r2SCAN predicts that NpRu2RhB2 (space group Cmmm) has an EFG tensor eigenvalue Vzz for Ru of 6.97 ×10²¹ V/m², a ruthenium electric field gradient (EFG) asymmetry parameter of 0.32, a magnitude of the Ru quadrupole coupling constant of 77.6 MHz, a highest ν_NQR(Ru) of 22.8 MHz, an EFG tensor eigenvalue Vzz for Rh of -5.90 ×10²¹ V/m² and a rhodium electric field gradient (EFG) asymmetry parameter of 0.46.
r²SCAN+rVV10 predicts that Bi8AgBa4 (space group Pmm2) has an EFG tensor eigenvalue Vzz for Ag of -2.25 ×10²¹ V/m² and a silver electric field gradient (EFG) asymmetry parameter of 0.69.
r²SCAN+rVV10 predicts that TiBiS2 (space group P3m1) has an EFG tensor eigenvalue Vzz for Bi of 63.8 ×10²¹ V/m², a bismuth electric field gradient (EFG) asymmetry parameter of 0.00, a magnitude of the Bi quadrupole coupling constant of 651 MHz, a highest ν_NQR(Bi) of 109 MHz, an EFG tensor eigenvalue Vzz for Ti of -2.52 ×10²¹ V/m² and a titanium electric field gradient (EFG) asymmetry parameter of 0.00.
r2SCAN gives InIrLa (space group Pnma) an EFG tensor eigenvalue Vzz for La of 5.11 ×10²¹ V/m², a lanthanum electric field gradient (EFG) asymmetry parameter of 0.07, a magnitude of the La quadrupole coupling constant of 25.4 MHz, a highest ν_NQR(La) of 5.45 MHz, an EFG tensor eigenvalue Vzz for In of -8.60 ×10²¹ V/m² and an indium electric field gradient (EFG) asymmetry parameter of 0.32.
r²SCAN+rVV10 predicts that PaRbSe2Cl (space group P21/m) has an EFG tensor eigenvalue Vzz for Rb of -2.15 ×10²¹ V/m², a rubidium electric field gradient (EFG) asymmetry parameter of 0.22, a magnitude of the Rb quadrupole coupling constant of 6.95 MHz, a highest ν_NQR(Rb) of 3.50 MHz, an EFG tensor eigenvalue Vzz for Cl of 3.39 ×10²¹ V/m² and a chlorine electric field gradient (EFG) asymmetry parameter of 0.15.
r²SCAN+rVV10 gives HgBa2O2At2 (space group C2/m) an EFG tensor eigenvalue Vzz for Ba of 9.93 ×10²¹ V/m², a barium electric field gradient (EFG) asymmetry parameter of 0.86, a magnitude of the Ba quadrupole coupling constant of 56.7 MHz, a highest ν_NQR(Ba) of 31.7 MHz, an EFG tensor eigenvalue Vzz for O of 12.8 ×10²¹ V/m² and an oxygen electric field gradient (EFG) asymmetry parameter of 0.01.
r²SCAN+rVV10 gives SnAgAsTe3 (space group P21/m) an EFG tensor eigenvalue Vzz for Ag of -3.59 ×10²¹ V/m², a silver electric field gradient (EFG) asymmetry parameter of 0.40, an EFG tensor eigenvalue Vzz for Sn of 7.52 ×10²¹ V/m², a tin electric field gradient (EFG) asymmetry parameter of 0.07, an EFG tensor eigenvalue Vzz for As of -3.58 ×10²¹ V/m² and an arsenic electric field gradient (EFG) asymmetry parameter of 0.63.
r2SCAN gives Sn5PtCa3 (space group P-62m) an EFG tensor eigenvalue Vzz for Ca of 0.47 ×10²¹ V/m², a calcium electric field gradient (EFG) asymmetry parameter of 0.03, a magnitude of the Ca quadrupole coupling constant of 0.464 MHz and a highest ν_NQR(Ca) of 0.099 MHz.
r²SCAN+rVV10 predicts that SnHf2Na2Te6 (space group C2/m) has an EFG tensor eigenvalue Vzz for Na of -0.059 ×10²¹ V/m², a sodium electric field gradient (EFG) asymmetry parameter of 0.49, a magnitude of the Na quadrupole coupling constant of 0.149 MHz, a highest ν_NQR(Na) of 0.078 MHz, an EFG tensor eigenvalue Vzz for Hf of -2.33 ×10²¹ V/m² and a hafnium electric field gradient (EFG) asymmetry parameter of 0.50.
r2SCAN predicts that La2Au4Ge3Bi (space group P-4m2) has an EFG tensor eigenvalue Vzz for La of 3.65 ×10²¹ V/m², a lanthanum electric field gradient (EFG) asymmetry parameter of 0.29, a magnitude of the La quadrupole coupling constant of 18.2 MHz, a highest ν_NQR(La) of 3.87 MHz, an EFG tensor eigenvalue Vzz for Bi of -35.4 ×10²¹ V/m² and a bismuth electric field gradient (EFG) asymmetry parameter of 0.00.
r²SCAN+rVV10 gives PdSn4P2 (space group P2/m) an EFG tensor eigenvalue Vzz for P of -1.05 ×10²¹ V/m² and a phosphorus electric field gradient (EFG) asymmetry parameter of 0.63.
r2SCAN predicts that La2WO4(TeO3)2 (space group C2/c) has an EFG tensor eigenvalue Vzz for La of 7.44 ×10²¹ V/m², a lanthanum electric field gradient (EFG) asymmetry parameter of 0.15, a magnitude of the La quadrupole coupling constant of 37.1 MHz, a highest ν_NQR(La) of 7.93 MHz, an EFG tensor eigenvalue Vzz for W of -43.8 ×10²¹ V/m² and a tungsten electric field gradient (EFG) asymmetry parameter of 0.13.